Computed values

Crystal	System	Functional	Remark	Result
α-cristobalite SiO2(101) with 4.9 single silanols per nm²	C atom (in C16H41HfN4; bonded to 3 H and C; 3.0 Å above the adsorbate-free surface's top heavy atom; one of 7 alike) of reacted Hf(NEt2)4 (turned into C16H41HfN4 (with H from the slab, on O)), coverage 0.61 per nm²	HSE06 ΔSCF on r²SCAN+rVV10 geometries	its lab check passed, but had no case like this; other products may be lower	BE(C 1s) relative to E_vac of the surface prior to adsorption (single-line experimental calibration) 289.79 eV
(0001)-oriented α-Al2O3 with its surface hydroxylated to 15.3 bridging OH per nm²	surface O atom (bonded to H and 2 Al, and to Al of the adsorbate; donating 2 H bonds to O; 0.2 Å above the adsorbate-free surface's top heavy atom) beside intact adsorbed AlMe2F, surface concentration Γ = 0.73 nm⁻²	r²SCAN on r²SCAN+rVV10 geometries	-	ground-state Bader charge of O -1.58 e; Q_Bader of O (final state, incl. core-hole charge) -0.99 e